Calculated properties

CuAu-ordered InGaP2 (space group P-4m2) by HSE (remark: doubtful: it includes the strain energy of another functional's geometry) -> energy of mixing from InP and GaP in the F-43m structure 26.83 meV/atom